Computed values

TaNbBi2O10 [Amm2]
functional: r2SCAN+D3(BJ)
formation energy: -1.70 eV per atom

Heusler VRu2Ga
functional: MS-PBEl
formation energy: -0.58 eV per atom

CdZn3SeTe2S [Pm]
functional: HSE06
formation energy: -0.70 eV per atom

WCu [P-1]
functional: r²SCAN
formation energy: 0.42 eV per atom

Mg2BeZn3Te6 [P3m1]
functional: r2SCAN+SOC
formation energy: -0.66 eV per atom

tetragonal Hf3PbO8 [I-42m]
functional: PBEsol
formation energy: -2.84 eV per atom

rhombohedral PbB2SiO6 [R-3]
functional: PBEsol
formation energy: -2.31 eV per atom

tetragonal LiTaN2 [I-42d]
functional: r²SCAN
formation energy: -1.20 eV per atom

orthorhombic K3TaS2Se2 [Fmm2]
functional: AM05
remark: doubtful: it includes the strain energy of another functional's geometry
formation energy: -1.14 eV per atom

SiC2As4 [Pn-3m]
functional: PBEsol
formation energy: 1.77 eV per atom

trigonal CaAu2AgZn2 [P-3m1]
functional: MACE-MPA-0 (machine-learned potential)
formation energy: -0.42 eV per atom

hexagonal V2W3N5 [P-6m2]
functional: MS-PBEl
remark: doubtful: it includes the strain energy of another functional's geometry
formation energy: -0.44 eV per atom